First-principles data

[r²SCAN] CuAl3P2Se2 (P-4m2) (remark: doubtful): static permittivity = 9.2
[PBEsol] Ba2Sc2O5 (C2/m): static permittivity = 16.4
[PBEsol] Cu3TaS2Te2 (Cmm2), at 4 GPa: static permittivity = 9.8
[PBEsol] K2Li2TiSe4 (C222), +2.25% shear, axes [100] and [001]: static permittivity = 11.5
[r²SCAN] AcScF6 (R-3m), at 8 GPa: static permittivity = 14.0
[PBEsol] Mg4CdO5 (I4/m): static permittivity = 14.7
[r2SCAN+D3(BJ)] FrCsAgInCl6 (F-43m): static permittivity = 8.0
[PBEsol] MgLi2SnSSe3 (Cm): static permittivity = 8.0